According to PBEsol, Mg2HfTaN4 (P2/m) has a density of states within about 0.2 eV of the Fermi energy of 0.196 states/eV per atom, a shear modulus (VRH average) of 151.6 GPa, a Young's modulus (Voigt–Reuss–Hill average) of 366.9 GPa, a Poisson's ratio (Hill) of 0.210, a polycrystalline longitudinal elastic wave velocity vl of 6.759 km/s and a vt (polycrystal) of 4.094 km/s.
According to rSCAN, Sc3As2S (Immm) ((100)-plane biaxial strain: -1%) (remark: doubtful: the average over energy may be far from the value at the Fermi level itself, and can even change the other way) has a density of states within about 0.2 eV of the Fermi energy of 0.289 states/eV per atom.
At the r²SCAN+SOC level, Mg3AuGa3Ge2 (P-62m) shows a density of states within about 0.2 eV of the Fermi energy of 0.233 states/eV per atom.
At the WC level, RhPdCuAl (F-43m) ((111)-plane biaxial strain: +1%) shows a density of states within about 0.2 eV of the Fermi energy of 0.283 states/eV per atom and an average vF of 6.207 10⁵ m/s.
According to r2SCAN, Ba2Sr3Pd (Immm) ((001)-plane biaxial strain: -1.6%) has a density of states within about 0.2 eV of the Fermi energy of 0.868 states/eV per atom, a strain energy Es of 2.508 meV/atom and an average in-plane stress (tensile positive) of -0.516 GPa.
At the r2SCAN level, Re2CoZn (P4mm) (on the lattice of Mn2CoZn) shows a density of states within about 0.2 eV of the Fermi energy of 0.832 states/eV per atom and an average vF of 2.580 10⁵ m/s.
At the HSE12s level, Al2PSb (C2/m) shows a density of states within about 0.2 eV of the Fermi energy of 0.304 states/eV per atom and an average vF of 9.876 10⁵ m/s.
At the r²SCAN-L level, La2Ni3Si (P-6m2) shows a density of states within about 0.2 eV of the Fermi energy of 0.679 states/eV per atom.
According to LDA (VWN), Ta2Ge (I4/mcm) has a density of states within about 0.2 eV of the Fermi energy of 0.604 states/eV per atom.
According to HSE03, CoNi5 (P-62m) (remark: doubtful: the run may have ended in a false, metastable or unconverged electronic or spin state) has a density of states within about 0.2 eV of the Fermi energy of 0.361 states/eV per atom, a spin polarization around the Fermi energy of -37.45 % and a maximum spin magnetic moment on a single atom of 2.279 μB.
According to vdW-DF-C09, LaPt3Al2 (P6/mmm) has a density of states within about 0.2 eV of the Fermi energy of 0.332 states/eV per atom.
According to r²SCAN+SOC, Co2NiAl (P4/mmm) (at a pressure of 12 GPa) has a density of states within about 0.2 eV of the Fermi energy of 0.638 states/eV per atom, a maximum spin magnetic moment on a single atom of 1.590 μB and a largest orbital moment magnitude on any atom of 0.065 μB.